RPBE//rev-vdW-DF2 gives the reaction BN* → B* + N* on Al/Ni-terminated NiAl(110) (remark: not checked against measurements) a reaction energy relative to isolated adsorbed species, without coadsorbate interactions of 0.83 eV.

rev-vdW-DF2 predicts that scission of CHNH2* into CHNH* and H* on the (011) face of PtSi terminated by Si (axes b < a < c) (remark: not checked against measurements) has a reaction energy relative to isolated adsorbed species, without coadsorbate interactions of -0.18 eV.

optB88-vdW//rev-vdW-DF2 gives the reaction CH3CH2CHC* → CH3CHCHC* + H* on W(110) (remark: not checked against measurements) a reaction energy relative to isolated adsorbed species, without coadsorbate interactions of -0.46 eV.

optB88-vdW//r2SCAN+rVV10 predicts that the reaction HfI4 → HfI3* + I* on clean Ru(0001) (1.01 nm² of surface per supercell) (remark: not checked against measurements; other bonds change too) has a ΔE, separated reactants → adsorbed products, annealed surface of -4.72 eV.

ωB97M-V//r2SCAN+rVV10 predicts that the ligand transfer F* + AlCl(CH3)2 → CH3* + AlFCl(CH3), which hands CH3 to a top Ga atom (originally bonded to 3 F and 2 O; already with 1 CH3 in place of as many F) on β-Ga2O3(010) slab with a fluorinated surface holding 11.6 F per nm² (periodic surface cell, 1.37 nm² in area) (remark: not checked against measurements; the ligand ends on another atom; the surface is metastable, as it has a lower form) has a reaction energy from the separated reactants to the separated products of -1.30 eV.

optB88-vdW//rev-vdW-DF2 gives SiHOCH(CH2N(CH3)2)(CH3)* + H* formation from SiH2OCH(CH2N(CH3)2)(CH3)* on a (111)-oriented Ni surface (remark: not checked against measurements) a reaction energy relative to isolated adsorbed species, without coadsorbate interactions of -0.40 eV.

optB88-vdW//r2SCAN+rVV10 gives the reaction N-H* + Mo(PhEt)2 → N-Mo(PhEt)(PhEt·H)* (Mo(PhEt)2 = bis(ethylbenzene)molybdenum) on amorphous Si3N4 with 4.3 NH2 and 4.3 NH per nm² (1.16 nm² cell) (remark: not checked against measurements; a structure isn't fully relaxed; its edge-sharing tetrahedra may be unusually reactive; one patch of a glass that a learned potential made; the slab has a lower form) a ΔE, separated reactants → adsorbed products, annealed surface of -0.07 eV.

r2SCAN+rVV10 gives the reaction MoCl5 → MoCl4* + Cl* at a full inhibitor layer of diethyl sulfide (bound by Et2S → C2H5S* + C2H5*; 2.6 per nm²), less one molecule per cell, on clean Mo(110) (1.54 nm² of surface per supercell) (remark: not checked against measurements; the inhibitors move aside, over an unknown barrier; the reference layer relaxed to a lower form) a reaction energy from the separated reactants to the adsorbed products of -6.64 eV.

r2SCAN+rVV10 gives the reaction H* + H* → H2(g) (recombinative desorption) at neighbouring atoms of two dimers in one row (Si-H and Si-H) on otherwise clean silicon(001)-2×1 with one antimony atom in the nearest like top site not bonded to the site (slab model with a 2.36 nm² lateral cell) (remark: not checked against measurements; a bare dimer is flat rather than buckled in some state) an energy of reaction to the separated products of 2.03 eV and a reaction energy to the adsorbed products, before desorption of 2.15 eV.

optB88-vdW//rev-vdW-DF2 predicts that the reaction Ta(N(CH3)2)3N* → Ta(N(CH3)2)3* + N* on N-terminated ε-TaN(10-11) (remark: this method puts whole depositions too far uphill) has a reaction energy relative to isolated adsorbed species, without coadsorbate interactions of 0.69 eV.

ωB97M-V//r2SCAN+rVV10 gives the etch step *TiF2 + HCl(g) → *TiF2-Cl + H (on 1 O) (HCl splitting its H-Cl bond) on fluorinated rutile TiO2(110), with 5.2 terminal F and 5.2 bridging F per nm² (at a site where one Ti atom starts bonded to O at 1.86, O at 1.90, O at 1.90, O at 2.02, F at 1.97, F at 1.97 Å, 1.15 nm² cell) (remark: not checked against measurements; a surface atom is also pulled from its site; sensitive to the slab's thickness; the surface is metastable, as it has a lower form) a ΔE from the separated reactants to the product of 0.85 eV.

RPBE//rev-vdW-DF2 predicts that the reaction N2H4* → 2 NH2* on Ir(111) precovered with 1.2 (MeCp) per nm² (slab area 1.61 × 10⁻¹⁴ cm² per cell) (remark: not checked against measurements) has a reaction energy relative to isolated adsorbed species, without coadsorbate interactions of -0.86 eV.

r2SCAN+rVV10 gives the reaction [C2H3O2]* + AlMe2(OiPr) → Me* + [C2H3O2]AlMe(OiPr) (AlMe2(OiPr) = isopropoxodimethylaluminium) at a full inhibitor layer of acetic acid (bound by AcOH + OH* → C2H3O2* + H2O; 3.4 per nm²) on amorphous SiO2 with 4.1 OH per nm² (1.45 nm² cell) (remark: not checked against measurements; one patch of a glass that a learned potential made; the slab has a lower form) a reaction energy from the separated reactants to the adsorbed products of -1.97 eV and a reaction energy from the separated reactants to the separated products of -1.09 eV.

rev-vdW-DF2 predicts that the reaction Al(CH3)3Cl* → Al(CH3)2Cl* + CH3* on Al-terminated γ-TiAl(110) (remark: this method puts whole depositions too far uphill) has a reaction energy relative to isolated adsorbed species, without coadsorbate interactions of -0.48 eV.

rev-vdW-DF2//r2SCAN+rVV10 predicts that the reaction H* + H* → H2(g) (recombinative desorption) at neighbouring atoms of two dimers in one row (Si-H and Sn-H) on hydrogen-passivated silicon (001) surface with 2×1 periodicity (slab model with a 2.36 nm² lateral cell) (remark: not checked against measurements) has an energy of reaction to the separated products of 1.35 eV, a reaction energy to the adsorbed products, before desorption of 1.27 eV and an energy needed to release the adsorbed product into the gas phase of 0.07 eV.

r2SCAN+rVV10//rev-vdW-DF2 gives the elementary step HCOOH* + * → HCO* + OH* on Cu(111) (remark: not checked against measurements) a reaction energy relative to isolated adsorbed species, without coadsorbate interactions of 0.57 eV.

r2SCAN+rVV10//rev-vdW-DF2 predicts that the reaction cyclo[CCCHCHCH]* → CHCHCHCC* on Al-terminated θ-CuAl2(001) (remark: not checked against measurements; the surface itself rearranges) has a reaction energy relative to isolated adsorbed species, without coadsorbate interactions of 0.65 eV.

RPBE//rev-vdW-DF2 gives the splitting of CH2C(CH2)N* into CH2CN* and CH2* on the CoSi2(111) surface with silicon as the outermost layer (remark: not checked against measurements) a reaction energy relative to isolated adsorbed species, without coadsorbate interactions of 0.79 eV.

rev-vdW-DF2 gives CH2C(O)CHC(CH2)O(a) → CH2C(O)CHC(CH)O(a) + H(a) on the Pt(111) facet (remark: not checked against measurements) a reaction energy relative to isolated adsorbed species, without coadsorbate interactions of 0.14 eV.

RPBE//r2SCAN+rVV10 gives the reaction SiHCl(g) → SiHCl* (addition to dangling bonds; the Si atom bridges the two sites) at the two atoms of one dimer (bare Si and bare Si) on otherwise H-covered Si(001)-2×1 (2.36 nm² cell) (remark: not checked against measurements) a ΔE_rxn from the separated reactants to the product of -2.53 eV.

ωB97M-V//r2SCAN+rVV10 gives the reaction [C2H5O]* + Hf(NMe2)4 → NMe2* + [C2H5O]Hf(NMe2)3 (Hf(NMe2)4 = tetrakis(dimethylamido)hafnium) at a full inhibitor layer of ethanol (bound by EtOH + OH* → C2H5O* + H2O; 4.5 per nm²), less one molecule per cell, on hydroxylated m-ZrO2(-111) with 4.5 × 10¹⁴ bridging OH/cm² (1.33 nm² of surface per supercell) (remark: not checked against measurements) a reaction energy from the separated reactants to the separated products of 2.11 eV.

r2SCAN+rVV10//rev-vdW-DF2 predicts that the reaction CH3CH* → CH2CH* + H* on Ni/Si-terminated NiSi(111) (remark: not checked against measurements) has a reaction energy relative to isolated adsorbed species, without coadsorbate interactions of -0.82 eV.

optB88-vdW//rev-vdW-DF2 gives the elementary step CCHCHC(C)CHC* + * → CCHCHCC* + CHC* on Rh(211) (remark: not checked against measurements) a reaction energy relative to isolated adsorbed species, without coadsorbate interactions of -0.35 eV.

r2SCAN+rVV10//rev-vdW-DF2 gives the reaction cyclo[CCHCHCHCH]* → cyclo[CCCHCHCH]* + H* on Al/Sc-terminated Al3Sc(111) precovered with 13.8 Al per nm² (1.16 nm² cell) (remark: not checked against measurements; the surface itself rearranges; an adsorbed state may be short-lived) a reaction energy relative to isolated adsorbed species, without coadsorbate interactions of 0.20 eV.

rev-vdW-DF2 gives the reaction Ti(C6H6)2* → Ti(C6H6)* + C6H6* on Si-terminated C54-TiSi2(111) precovered with 17.6 Si per nm² (slab area 1.82 × 10⁻¹⁴ cm² per cell) (remark: this method puts whole depositions too far uphill; the surface itself rearranges; the layer rearranges into a lower form than its reference; an adsorbed state may be short-lived; the layer is metastable) a reaction energy relative to isolated adsorbed species, without coadsorbate interactions of -1.11 eV.

rev-vdW-DF2 predicts that the reaction (Cp)* → cyclo[CCHCHCHCH]* + H* on Si-terminated MnP-type RhSi(011) (axes b < a < c) (remark: not checked against measurements) has a reaction energy relative to isolated adsorbed species, without coadsorbate interactions of 0.29 eV.

rev-vdW-DF2 predicts that the reaction COH* → OH* + C* on Si/Ti-terminated Ti5Si3(0001) (remark: not checked against measurements; the program warned about an electronic state) has a reaction energy relative to isolated adsorbed species, without coadsorbate interactions of -2.39 eV.

r2SCAN+rVV10 gives the reaction Si-O + NH3 → Si-NH2 + H-O of one molecule with one Si-O bond in Si27C18O45H54 supercell representing low-k OSG (SiCOH) with 2 terminal methyls per 3 Si (for one 1.63 Å Si–O bond chosen for its low-energy transition state, attacked Si coordinated by 4 O, leaving O by 2 Si, Si–O–Si angle 126°) (remark: this method missed its lab check on reaction energies; the glass is a bond-switching model) an energy of the product minus that of the free molecule plus the empty glass of 0.06 eV.

HSE06-D3(BJ)//r2SCAN+rVV10 gives the reaction Hf(NMe2)4 → HfC8H24N4(H)* (in which the surface's O-H bond parts, with what it took from the surface in brackets; Hf(NMe2)4 = tetrakis(dimethylamido)hafnium) at a full inhibitor layer of butylamine (bound by BuNH2 + OH* → C4H10N* + H2O; 4.2 per nm²) on amorphous HfO2 with 6.7 OH per nm² (1.19 nm² cell) (remark: not checked against measurements; a product has no bond to the surface, and might desorb; one patch of a glass that a learned potential made) a reaction energy from the separated reactants to the adsorbed products of 0.25 eV.

optB88-vdW//r2SCAN+rVV10 predicts that the reaction O-[C3H9Si]* + MoCp2H2 → O-MoH(C5H5)2* + [C3H9Si]H (MoCp2H2 = bis(cyclopentadienyl)dihydridomolybdenum) at a full inhibitor layer of (dimethylamino)trimethylsilane (bound by SiMe3(NMe2) + H* → SiC3H9* + C2H7N; 2.7 per nm²) on amorphous Al2O3 with 7.2 OH per 100 Å² of surface (1.11 nm² of surface per supercell) (remark: not checked against measurements; one patch of a glass that a learned potential made; the slab has a lower form) has a reaction energy from the separated reactants to the adsorbed products of 0.75 eV and a reaction energy from the separated reactants to the separated products of 1.27 eV.

r2SCAN+rVV10//rev-vdW-DF2 predicts that the reaction of adsorbed NH with adsorbed O to give adsorbed OH and adsorbed N on the Si-terminated (112) surface of tetragonal WSi2 (remark: not checked against measurements; the surface itself rearranges) has a reaction energy relative to isolated adsorbed species, without coadsorbate interactions of 0.05 eV.

optB88-vdW//rev-vdW-DF2 gives Ir(CH2CHCH2)(CO)* → Ir(CO)* + CH2CHCH2* on Si-terminated IrSi(011) (lattice parameters b < a < c) (remark: this method puts whole depositions too far uphill) a reaction energy relative to isolated adsorbed species, without coadsorbate interactions of -0.02 eV.